Compound; Space group; Method; Fully spin-polarised energy range at the top of the valence band [eV]; Absolute difference between majority- and minority-spin CBM energies [eV]
UCdNa2Cl8; P2/m; r2SCAN+U; 0.87; 0.93
CuRb2ClF3; Aea2; r2SCAN+U; 0.50; 2.43
Mn2V3SbP6O24; P1; r2SCAN+U; 0.07; 0.11
EuSn2I6; R-3m; r2SCAN+rVV10; 1.80; 0.00
K3CeAc2O6; C2/m; r2SCAN+U; 2.74; 0.02
MnLiNa2Cl6; P1; r2SCAN+U; 0.56; 2.63
Np2CeLi3S6; C2/m; DFT-r2SCAN; 2.23; 0.49
VNb6Tl2Cl18; R-3; r2SCAN+U; 0.00; 0.00